Simulation summary

the reaction IrCp(CO)2* → IrCp(CO)* + CO* on Ir(111) precovered with 1.2 (Cp) per nm² (in-plane cell area 1.61 nm²) was studied in harmonic transition-state theory on optB88-vdW//rev-vdW-DF2 (remark: the same calculation in rev-vdW-DF2 missed its lab check on clean surfaces' barriers; may be too fast, as any rise to the separated fragments isn't counted), where its log10 of the reaction probability per collision from the gas (300 °C, if the layer doesn't block it) equals 0.0.
Mo(CH2CHCHCH2)3(ads) → Mo(CH2CHCHCH2)2(CH2CHCCH2)(ads) + H(ads) on Mo(110) at a NH precoverage of 9.1 nm⁻² (in-plane cell area 1.75 nm²) was studied in harmonic transition-state theory on optB88-vdW//rev-vdW-DF2 (remark: the same calculation in rev-vdW-DF2 missed its lab check on clean surfaces' barriers; the layer has a lower arrangement that the search missed; any barrier to entering the layer is left out; may be too fast, as any rise to the separated fragments isn't counted), where its log10 of the reaction probability per collision from the gas (300 °C, if the layer doesn't block it) equals 0.0.
Within harmonic transition-state theory on RPBE//rev-vdW-DF2, CH3OH* → CH3O* + H* on Rh(111) at a MeCp precoverage of 1.9 nm⁻² (in-plane cell area 1.57 nm²) (remark: any barrier to entering the layer is left out) is found to have a log10 of the reaction probability per collision from the gas (300 °C, if the layer doesn't block it) of -11.1.
Within harmonic transition-state theory on r2SCAN+rVV10//rev-vdW-DF2, HI* → H* + I* on CH2CHCH2-precovered Ru(0001) (2.9 CH2CHCH2/nm²) (in-plane cell area 1.02 nm²) (remark: the same calculation in rev-vdW-DF2 missed its lab check on clean surfaces' barriers; any barrier to entering the layer is left out) is found to have a log10 of the reaction probability per collision from the gas (300 °C, if the layer doesn't block it) of 0.0.